{"formula": "monoclinic Ti3VC2N2", "sg": "C2/m, monoclinic", "xc": "mBEEF", "DOS within ~0.2 eV of EF [states/eV per atom]": 0.467}
{"formula": "orthorhombic W2Pt3Pd", "sg": "Pmm2, orthorhombic", "case": "neutral O_i center, 36-atom cell", "xc": "r²SCAN", "max. displacement of host atoms [Å]": 0.211}
{"formula": "orthorhombic DyNiIn2", "sg": "Cmcm, orthorhombic", "xc": "GGA-PBEsol", "formation energy from the elements [eV atom⁻¹]": -0.49}
{"formula": "hexagonal Pd6SnSb2", "sg": "P-62m, hexagonal", "xc": "GGA-PBEsol", "lowest zone-centre optic mode frequency (negative when imaginary) [1/cm]": 55.38}
{"formula": "Li5NBr2", "sg": "Immm", "case": "(010) surface, 14.9 Å film", "xc": "GGA-PBEsol", "E_vac − E_VBM [eV]": 3.11}
{"formula": "monoclinic In4Ga4SSe7", "sg": "Cm, monoclinic", "xc": "r2SCAN+D3(BJ)", "cell length a [Å]": 33.51, "b lattice parameter [Å]": 3.867, "c-axis length [Å]": 6.714}
{"formula": "hexagonal SnAt2", "sg": "P6_3mc, hexagonal", "case": "2D form, 1 layer", "xc": "HSE", "remark": "doubtful: it includes the strain energy of another functional's geometry", "formation energy from the elements [eV atom⁻¹]": -0.78}
{"formula": "orthorhombic CaMg2Rh", "sg": "Pnma, orthorhombic", "case": "neutral Mg_Ca center, 32-atom cell, from the pure elements", "xc": "GGA-PBEsol", "formation energy E_f [eV]": 0.42}